At the r²SCAN level, ScHfN [P-6m2] shows a volumetric mass density of 8.51 g/cc, an E_hull (compound itself excluded from the hull) of 121 meV/atom, a cohesive energy of 6.41 eV atom⁻¹ and a D(E_F) of 0.31 per eV per atom.
At the r²SCAN level, IrZn [P-6m2] shows a volumetric mass density of 15.46 g/cc, an E_hull (compound itself excluded from the hull) of 20 meV/atom, a cohesive energy of 4.52 eV atom⁻¹ and a D(E_F) of 0.37 per eV per atom.
According to r²SCAN, Zr3GaC [Pm-3m] has a volumetric mass density of 6.48 g/cc, an E_hull (compound itself excluded from the hull) of 160 meV/atom, a cohesive energy of 6.13 eV atom⁻¹ and a D(E_F) of 0.42 per eV per atom.
According to AMSET without the carriers' screening of phonons (r2SCAN's bands fitted to HSE06's, with spin-orbit coupling), Al2GeS [I-42d] has a ratio of POP to total scattering rate for holes in the pristine crystal at T = 600 K of 91 %, a ratio of the maximum p-type power factor along the best axis to the worst-axis power factor at the same carrier concentration (AMSET, 600 K) of 1.4, a doping-optimised p-type AMSET power factor along the most favourable axis at 600 K of 44.2 μW/(cm K²), a hole conductivity σ_p from AMSET (10¹⁹ holes/cm³, 600 K) of 23 S/cm and a hole mobility at p = 10¹⁹ cm⁻³ and 600 K (AMSET) of 14 cm2/V·s.